DFT results

According to r2SCAN+rVV10, Ta$_{5}$W [C2/m, monoclinic] has an E$_{form}$ of 0.0 eV/atom.
At the DFT-r2SCAN level, indium antimonate [P2/c, monoclinic] shows a shear modulus of 79 GPa and a Young's modulus of 207 GPa.